{"compound": "diffusion of Sb along the (11-21)[1-100] symmetric tilt GB in hcp Ru", "method": "r2SCAN", "remark": "this method missed its lab check", "energy of the substitutional Sb above the most stable state of Sb there [eV]": 0.00, "energy of the pair of substitutional Sb and a vacancy on Ru sites above the most stable state of Sb there [eV]": 1.21}